Computed values

TaVSi4 (Cm) by MS2 => density of states within about 0.2 eV of the Fermi level 0.554 states/eV per atom
ZrSeTe (C2/m, no. 12) by vdW-DF-cx => density of states within about 0.2 eV of the Fermi level 0.139 states/eV per atom
CeFeGe3 (I4mm, no. 107), uniaxial strain ∥ [001]: +1% by PBEsol (remark: doubtful: the average over energy may be far from the value at the Fermi level itself, and can even change the other way) => density of states within about 0.2 eV of the Fermi level 1.087 states/eV per atom
MgRuPdIn (F-43m, no. 216), biaxially strained by -2.4% in the (111) plane, cell otherwise fixed by r²SCAN+D3(BJ) => density of states within about 0.2 eV of the Fermi level 0.360 states/eV per atom, mean Fermi velocity 6.392 10⁵ m/s, energy relative to the unstrained cell 22.28 meV/atom, mean in-plane stress, positive in tension -10.07 GPa
ScCoC2 (Amm2, no. 38) by PBEsol => density of states within about 0.2 eV of the Fermi level 0.397 states/eV per atom, mean Fermi velocity 2.716 10⁵ m/s, shear modulus (Hill average) 106.1 GPa, Young's modulus (Hill average) 269.8 GPa, Poisson's ratio (Hill average) 0.272, longitudinal speed of sound in a polycrystal 8.076 km/s
SrCd3O4 (Pm-3m, no. 221), with the lattice vectors of SrCa3O4 by vdW-DF-C09 => density of states within about 0.2 eV of the Fermi level 0.192 states/eV per atom
SnCdSeTe (P4mm, no. 99) by HSE06 => density of states within about 0.2 eV of the Fermi level 0.120 states/eV per atom
Sr2Cu (I4/mmm, no. 139) by PBEsol (remark: doubtful) => density of states within about 0.2 eV of the Fermi level 0.962 states/eV per atom, mean Fermi velocity 3.936 10⁵ m/s
RuPt3 (Pm-3m, no. 221) by BEEF-vdW => density of states within about 0.2 eV of the Fermi level 1.644 states/eV per atom, mean Fermi velocity 3.127 10⁵ m/s
Ta2W4Nb (R-3m, no. 166) by r2SCAN => density of states within about 0.2 eV of the Fermi level 0.568 states/eV per atom
TiNi2In (Fm-3m, no. 225) by PBEsol => density of states within about 0.2 eV of the Fermi level 0.865 states/eV per atom, mean Fermi velocity 2.920 10⁵ m/s
TiV2TaC4 (Pmm2, no. 25) by SOGGA => density of states within about 0.2 eV of the Fermi level 0.422 states/eV per atom